First-principles data

At the r2SCAN with HSE06 band edges level, Mg on Ga's site in Ba4Ga2O7 (space group P21/c) (site 4e at 0.07 0.07 0.2) shows a full width at half maximum of the emission band at 300 K for electron capture at charge 0 of 0.70 eV.

At the r2SCAN with HSE06 band edges level, niobium incorporated on the zirconium sublattice in zirconium(IV) oxide (space group Pca21) shows a no. of unpaired e⁻ (charge +1) of 0.00, a no. of unpaired e⁻ (charge 0) of 1 and a no. of unpaired e⁻ (charge -1) of 2.